1. gallium vanadium oxide GaVO$_{4}$ [C2/m]: PET-MAD-S 1.6+D3(BJ) (machine-learned potential) shear modulus (VRH average) 63.02 GPa, Hill-averaged Young's modulus 166.8 GPa, ν$_{VRH}$ 0.323, polycrystalline P-wave velocity 7.291 km s⁻¹, isotropic aggregate V$_{S}$ 3.727 km s⁻¹, elastic-constant Debye temperature T$_{D}$ 554.5 K
2. indium telluride In$_{3}$Te$_{4}$ [R-3m], point defect $\mathrm{Co_{In}}$ (site 1 of 2), substitution level 1/12: rVV10 near-Fermi-level density of states (DOS, window half-width ≈ 0.4 eV) 0.394 states/eV per atom